Simulation summary

| compound | system | theory | net spin on all the Al atoms [electrons] | net spin on all the Fe atoms [electrons] | net spin on all the O atoms [electrons] |
|---|---|---|---|---|---|
| α-Al₂O₃ | substitutional Fe on the Al site, -2 charge state, S = 3/2, symmetry close to C3 | PBEsol on HSE06 geometries | 0.00 | 2.78 | 0.23 |